Simulation summary

Compound & Space group & Case & Functional & Remark & Result \\
\hline
Ba2SiSe3S2 & Cm & - & MVS & - & hole conductivity effective mass (directional harmonic mean) 0.664 m₀ \\
Mo$_{2}$HfO$_{8}$ & P-3m1 & ultrathin sheet, 1-layer slab & r²SCAN+rVV10 & doubtful & hole conductivity effective mass (directional harmonic mean) 5.800 m₀ \\
AgC4N3 & Ima2 & sheet, 2 layers & LDA & - & hole conductivity effective mass (directional harmonic mean) 1.381 m₀ \\
LuLiTe$_{2}$ & P-3m1 & - & GGA-PBEsol & - & hole conductivity effective mass (directional harmonic mean) 0.276 m₀; VRH shear modulus G 26.06 GPa; Young's modulus (Voigt–Reuss–Hill average) 63.05 GPa; single-crystal elastic constant C11 77.89 GPa; single-crystal elastic constant C12 24.51 GPa \\